DFT results

| Compound | Functional | Result |
|---|---|---|
| O–Si⁴⁺–O hop of Ge around site 136 (∠Si–O–Si = 166° and 150°) in a-SiO2 with one VO at strain ε = +4.0% | PET-MAD (a learned potential) | formation energy referenced to the atom in crystalline Si 1.98 eV; reaction energy of the hop 2.40 eV |
| Be jump along the Si(1+)-O-Si(2+) bridge at the SiO2/Si(111) interface (model E, across 14: 130° Si-O-Si angle) | r2SCAN (VASP, relaxed, arrangements: 3, test path: True) | formation energy referenced to the atom in crystalline Si -1.51 eV; migration barrier Em 1.13 eV |